DFT results

| Compound | Symmetry | Case | Theory | Result |
|---|---|---|---|---|
| Sr2BN2Br | R-3m | at 600 K | r2SCAN | lattice thermal conductivity κ$_{L}$ of an individual 100 nm crystallite along the a axis 3.0 W/(m·K); single-grain lattice thermal conductivity κ$_{l}$ (b axis, 100 nm grain) 3.0 W/(m·K); lattice contribution to the thermal conductivity along c within one grain of size 100 nm 1.4 W/(m·K) |
| monoclinic UB$_{2}$O$_{6}$ | C2/c, monoclinic | at a temperature of 300 K | r2SCAN+rVV10 | lattice thermal conductivity κ$_{L}$ of an individual 100 nm crystallite along the a axis 3.8 W/(m·K); single-grain lattice thermal conductivity κ$_{l}$ (b axis, 100 nm grain) 9.1 W/(m·K); lattice contribution to the thermal conductivity along c within one grain of size 100 nm 1.9 W/(m·K) |
| hexagonal CoCN$_{2}$ | P6$_{3}$/mmc, hexagonal | at a temperature of 300 K | r2SCAN | lattice thermal conductivity κ$_{L}$ of an individual 100 nm crystallite along the a axis 6.8 W/(m·K); single-grain lattice thermal conductivity κ$_{l}$ (b axis, 100 nm grain) 6.8 W/(m·K); lattice contribution to the thermal conductivity along c within one grain of size 100 nm 8.3 W/(m·K) |
| AlPO4 | I-4 | at 300 K | r2SCAN | lattice thermal conductivity κ$_{L}$ of an individual 100 nm crystallite along the a axis 8.6 W/(m·K); single-grain lattice thermal conductivity κ$_{l}$ (b axis, 100 nm grain) 8.6 W/(m·K); lattice contribution to the thermal conductivity along c within one grain of size 100 nm 6.0 W/(m·K) |
| alpha-quartz BeF2 | P3121 | at 300 K | r2SCAN | lattice thermal conductivity κ$_{L}$ of an individual 100 nm crystallite along the a axis 2.6 W/(m·K); single-grain lattice thermal conductivity κ$_{l}$ (b axis, 100 nm grain) 2.6 W/(m·K); lattice contribution to the thermal conductivity along c within one grain of size 100 nm 4.6 W/(m·K) |
| trigonal Mn$_{2}$Fe(CN)$_{6}$ | P$\bar{3}$1m, trigonal | at a temperature of 300 K | r2SCAN | lattice thermal conductivity κ$_{L}$ of an individual 100 nm crystallite along the a axis 2.9 W/(m·K); single-grain lattice thermal conductivity κ$_{l}$ (b axis, 100 nm grain) 2.9 W/(m·K); lattice contribution to the thermal conductivity along c within one grain of size 100 nm 3.2 W/(m·K) |
| monoclinic BaAu$_{2}$(SO$_{4}$)$_{4}$ | C2/m, monoclinic | at a temperature of 600 K | r2SCAN | single-grain lattice thermal conductivity κ$_{l}$ (b axis, 100 nm grain) 1.9 W/(m·K) |
| trigonal PdS$_{2}$O$_{6}$F$_{2}$ | P$\bar{3}$, trigonal | at a temperature of 300 K | r2SCAN+rVV10 | lattice thermal conductivity κ$_{L}$ of an individual 100 nm crystallite along the a axis 1.9 W/(m·K); single-grain lattice thermal conductivity κ$_{l}$ (b axis, 100 nm grain) 1.9 W/(m·K); lattice contribution to the thermal conductivity along c within one grain of size 100 nm 0.69 W/(m·K) |
| β-VO(SO$_{4}$) | - | at a temperature of 600 K | r2SCAN+U | lattice thermal conductivity κ$_{L}$ of an individual 100 nm crystallite along the a axis 2.6 W/(m·K); single-grain lattice thermal conductivity κ$_{l}$ (b axis, 100 nm grain) 2.9 W/(m·K); lattice contribution to the thermal conductivity along c within one grain of size 100 nm 1.5 W/(m·K) |
| rhombohedral CuRhF$_{6}$ | R$\bar{3}$, rhombohedral | at a temperature of 300 K | r2SCAN | lattice thermal conductivity κ$_{L}$ of an individual 100 nm crystallite along the a axis 6.7 W/(m·K); single-grain lattice thermal conductivity κ$_{l}$ (b axis, 100 nm grain) 6.7 W/(m·K); lattice contribution to the thermal conductivity along c within one grain of size 100 nm 9.8 W/(m·K) |
| hexagonal CaSO$_{4}$ | P6$_{2}$22, hexagonal | at a temperature of 600 K | r2SCAN | lattice contribution to the thermal conductivity along c within one grain of size 100 nm 1.9 W/(m·K) |
| monoclinic C$_{2}$H$_{13}$B$_{11}$KNO | C2/m, monoclinic | at a temperature of 300 K | r2SCAN+rVV10 | lattice thermal conductivity κ$_{L}$ of an individual 100 nm crystallite along the a axis 0.49 W/(m·K); single-grain lattice thermal conductivity κ$_{l}$ (b axis, 100 nm grain) 0.40 W/(m·K); lattice contribution to the thermal conductivity along c within one grain of size 100 nm 0.59 W/(m·K) |
| monoclinic RbLu(SO$_{4}$)$_{2}$ | P2/c, monoclinic | at a temperature of 600 K | r2SCAN | single-grain lattice thermal conductivity κ$_{l}$ (b axis, 100 nm grain) 1.1 W/(m·K) |
| rhombohedral K$_{2}$Ca(CO$_{3}$)$_{2}$ | R$\bar{3}$m, rhombohedral | at a temperature of 300 K | r2SCAN | lattice thermal conductivity κ$_{L}$ of an individual 100 nm crystallite along the a axis 2.3 W/(m·K); single-grain lattice thermal conductivity κ$_{l}$ (b axis, 100 nm grain) 2.3 W/(m·K); lattice contribution to the thermal conductivity along c within one grain of size 100 nm 1.5 W/(m·K) |
| monoclinic CrP$_{3}$O$_{9}$ | P2$_{1}$/c, monoclinic | at a temperature of 600 K | r2SCAN+U | lattice thermal conductivity κ$_{L}$ of an individual 100 nm crystallite along the a axis 1.4 W/(m·K); single-grain lattice thermal conductivity κ$_{l}$ (b axis, 100 nm grain) 1.3 W/(m·K); lattice contribution to the thermal conductivity along c within one grain of size 100 nm 1.8 W/(m·K) |
| tetragonal ordered Sr$_{0.5}$Ca$_{0.5}$CrO$_{4}$ | I$\bar{4}$m2, tetragonal | at a temperature of 300 K | r2SCAN | lattice thermal conductivity κ$_{L}$ of an individual 100 nm crystallite along the a axis 2.2 W/(m·K); single-grain lattice thermal conductivity κ$_{l}$ (b axis, 100 nm grain) 2.2 W/(m·K); lattice contribution to the thermal conductivity along c within one grain of size 100 nm 3.2 W/(m·K) |
| orthorhombic CsCaP$_{3}$O$_{9}$ | Pnma, orthorhombic | at a temperature of 300 K | r2SCAN | single-grain lattice thermal conductivity κ$_{l}$ (b axis, 100 nm grain) 0.87 W/(m·K); lattice contribution to the thermal conductivity along c within one grain of size 100 nm 0.77 W/(m·K) |
| Pd(NO3)2 | P21/c | at 300 K | r2SCAN+rVV10 | lattice thermal conductivity κ$_{L}$ of an individual 100 nm crystallite along the a axis 1.4 W/(m·K); single-grain lattice thermal conductivity κ$_{l}$ (b axis, 100 nm grain) 2.8 W/(m·K); lattice contribution to the thermal conductivity along c within one grain of size 100 nm 3.9 W/(m·K) |
| alpha-ZnMoO$_{4}$ | - | at a temperature of 300 K | r2SCAN | lattice thermal conductivity κ$_{L}$ of an individual 100 nm crystallite along the a axis 1.4 W/(m·K); lattice contribution to the thermal conductivity along c within one grain of size 100 nm 1.2 W/(m·K) |
| orthorhombic CaB$_{5}$O$_{7}$F$_{3}$ | Cmc2$_{1}$, orthorhombic | at a temperature of 300 K | r2SCAN | lattice thermal conductivity κ$_{L}$ of an individual 100 nm crystallite along the a axis 2.5 W/(m·K); single-grain lattice thermal conductivity κ$_{l}$ (b axis, 100 nm grain) 1.6 W/(m·K); lattice contribution to the thermal conductivity along c within one grain of size 100 nm 2.5 W/(m·K) |
| monoclinic C$_{6}$H$_{4}$Cl$_{2}$N$_{2}$NiO | P2/c, monoclinic | at a temperature of 300 K | r2SCAN+rVV10 | lattice thermal conductivity κ$_{L}$ of an individual 100 nm crystallite along the a axis 3.4 W/(m·K); single-grain lattice thermal conductivity κ$_{l}$ (b axis, 100 nm grain) 0.70 W/(m·K); lattice contribution to the thermal conductivity along c within one grain of size 100 nm 1.8 W/(m·K) |
| ziesite (Cu$_{2}$V$_{2}$O$_{7}$) | - | at a temperature of 300 K | r2SCAN | lattice thermal conductivity κ$_{L}$ of an individual 100 nm crystallite along the a axis 1.6 W/(m·K); single-grain lattice thermal conductivity κ$_{l}$ (b axis, 100 nm grain) 2.3 W/(m·K); lattice contribution to the thermal conductivity along c within one grain of size 100 nm 2.8 W/(m·K) |
| orthorhombic YO(NO$_{3}$) | Pcca, orthorhombic | at a temperature of 300 K | r2SCAN+rVV10 | lattice thermal conductivity κ$_{L}$ of an individual 100 nm crystallite along the a axis 4.3 W/(m·K); single-grain lattice thermal conductivity κ$_{l}$ (b axis, 100 nm grain) 0.96 W/(m·K); lattice contribution to the thermal conductivity along c within one grain of size 100 nm 4.6 W/(m·K) |
| triclinic AgRu$_{2}$(P$_{2}$O$_{7}$)$_{2}$ | P$\bar{1}$, triclinic | at a temperature of 300 K | r2SCAN | single-grain lattice thermal conductivity κ$_{l}$ (b axis, 100 nm grain) 1.7 W/(m·K) |